According to r²SCAN, La₁₂Ni₆Te(211) surface (space group Im3̄, #204) (spin-unpolarized) has a surface energy of 0.77 J/m2.

According to r²SCAN, Co₄Ga₃Sn(011̄5) surface (space group R3̄m, #166) has a surface energy of 1.36 J/m2.

According to r²SCAN, beta-AgVO₃(401̄) surface (space group Cm, #8) (remark: may be polar) has a surface energy of 0.46 J/m2.

According to r2SCAN+rVV10, Sn₅S₆(100) surface (space group C2/m, #12) has a surface energy of 0.17 J/m2.

At the r²SCAN level, the (0001) surface of Hf2CoCuSn2 (space group P3m1) (no spin) shows a surface energy of 1.73 J/m2.

At the r²SCAN level, Sr₃CaRhO₆(101̄1) surface (space group R3̄c, #167) shows a surface energy of 1.25 J/m2.

According to r²SCAN, ZrCrMn(011) surface (space group Pm, #6) has a surface energy of 2.04 J/m2.

According to r2SCAN+rVV10, elpasolite Cs₂NaYF₆(110) surface has a surface energy of 0.50 J/m2.

At the r2SCAN+rVV10 level, GaTeCl(010) surface (space group Pnnm, #58) shows a surface energy of 0.13 J/m2.

At the r²SCAN level, the (12-31) surface of La2Mn3Cu9As7 (space group P-6) shows a surface energy of 0.85 J/m2.

According to r²SCAN, Ca₂Pd₃Cu(202̄5) surface (space group R3̄m, #166) has a surface energy of 1.15 J/m2.

At the r²SCAN level, KGaH₄(210) surface (space group Pnma, #62) shows a surface energy of 0.13 J/m2.

At the r²SCAN level, Hf₆Fe₅Cu(101) surface (space group Immm, #71) shows a surface energy of 2.40 J/m2.

According to r²SCAN, Ba₂YFe₃O₈(101) surface (space group P4/mmm, #123) has a surface energy of 1.09 J/m2.

According to r2SCAN+rVV10, Sr₂CdAs₂(130) surface (space group Cmc2₁, #36) has a surface energy of 0.78 J/m2.

At the r2SCAN+rVV10 level, the (001) surface of SbI (space group C2/m) shows a surface energy of 0.14 J/m2.

At the r²SCAN level, Hf₃Cr₂Ga₆(001) surface (space group Pmmn, #59) shows a surface energy of 1.73 J/m2.

According to r2SCAN+rVV10, Ca₃(AsO₄)₂(112̄3) surface (space group R3̄m, #166) has a surface energy of 0.87 J/m2.

At the r²SCAN level, the (31-1) surface of Th2C2Sb (space group C2/c) shows a surface energy of 0.76 J/m2.

At the r2SCAN+rVV10 level, MgMnTe₂(201) surface (space group P4̄m2, #115) shows a surface energy of 0.61 J/m2.

At the r²SCAN level, NbVO₅(011) surface (space group Pnma, #62) shows a surface energy of 0.54 J/m2.

According to r²SCAN, the (001) surface of Sc5O6 (space group C2/m) has a surface energy of 1.46 J/m2.

According to r²SCAN, Ba₂P₇I(001) surface (space group P2₁/m, #11) has a surface energy of 0.27 J/m2.

At the r²SCAN level, V₅Mn₄Os(112) surface (space group P4/mmm, #123) shows a surface energy of 2.64 J/m2.